DFT results

Within r2SCAN+rVV10, C₁₂H₁₂CoS in #5 is found to have an abs(C_Q) for S of 25.9 MHz and a max. NQR freq. (S) of 13.4 MHz. Mg2 Ni2 Pd1 Sc5 in #127 was studied in r2SCAN meta-GGA, where its abs(C_Q) for Ni equals 20.3 MHz and its max. NQR freq. (Ni) equals 11.5 MHz. Within r2SCAN+rVV10, ordered Cs₀.₂₅K₀.₅Li₀.₂₅I in #63 is found to have an abs(C_Q) for K of 0.579 MHz, a max. NQR freq. (K) of 0.292 MHz, a zz component of the Li electric-field-gradient tensor in its principal axis system of -0.023 ×10²¹ V/m², an electric field gradient asymmetry η at the lithium nucleus of 0.10, an abs(C_Q) for Li of 0.022 MHz and a max. NQR freq. (Li) of 0.011 MHz. Ca1 Co2 P2 in #164 was studied in r2SCAN meta-GGA, where its abs(C_Q) for Co equals 22.4 MHz, its max. NQR freq. (Co) equals 4.81 MHz, its zz component of the P electric-field-gradient tensor in its principal axis system equals -0.21 ×10²¹ V/m² and its electric field gradient asymmetry η at the phosphorus nucleus equals 0.00. Within r2SCAN+U, Nb1 O6 Sr2 W1 in #225 is found to have an abs(C_Q) for O of 1.21 MHz and a max. NQR freq. (O) of 0.359 MHz. Within r2SCAN meta-GGA, NaLiSe in Pnma is found to have an abs(C_Q) for Li of 0.014 MHz, a max. NQR freq. (Li) of 0.007 MHz, a zz component of the Se electric-field-gradient tensor in its principal axis system of 1.44 ×10²¹ V/m² and an electric field gradient asymmetry η at the selenium nucleus of 0.46. Al1 O4 Sr2 in #139 was studied in r2SCAN meta-GGA, where its abs(C_Q) for Al equals 1.38 MHz and its max. NQR freq. (Al) equals 0.413 MHz. At3 Cs2 K1 in #164 was studied in r2SCAN+rVV10, where its abs(C_Q) for K equals 0.677 MHz and its max. NQR freq. (K) equals 0.338 MHz.